| Crystal | Symmetry | Functional | Cohesive energy by the RPA [eV per atom] | measured |
|---|---|---|---|---|
| HfZrC | #216 | the RPA on formation and cohesion (on r²SCAN's orbitals) | 7.20 | - |
| Co2HfGe | #194 | the RPA on formation and cohesion (on r²SCAN's orbitals) | 5.01 | - |
| cubic SnTe | - | the RPA on formation and cohesion (on r²SCAN's orbitals) | 3.04 | cohesive energy = 568 kJ/mol (heats of formation) |
| tetragonal TiRh | - | the RPA on formation and cohesion (on r²SCAN's orbitals) | 5.86 | - |